r2SCAN+rVV10 predicts that the (101) face of LiNa3Si2O6 (P2_1) has an E_surf of 1.1 J m-2.